polar o-phase (Pca21) HfO2 (011) film with 8 layers of metal ions and vacuum on both sides, P ∥ c, 1 O²⁻ per 37 Å² moved from the −P face to the +P face
functional: one-shot HSE06 on r2SCAN+rVV10 orbitals and geometries
remark: not checked against measurements; includes the effect of the field from its faces' net charge; the bare film is only metastable; it may have no barrier to the lower form; only metastable
energy change relative to the bare film per pair of surface charges added (negative = favorable): 0.174 eV